Computed values

Formula, Symmetry, System, Method, 50% quantile of the κ_L-weighted phonon frequency distribution [cm-1], 90% quantile of the κ_L-weighted phonon frequency distribution [cm-1]
wurtzite indium monophosphide, P63mc, at a temperature of 600 K, r²SCAN+rVV10, 47, 99
Sr3Te2S, P-3m1, at a temperature of 600 K, r²SCAN+rVV10, 52, 104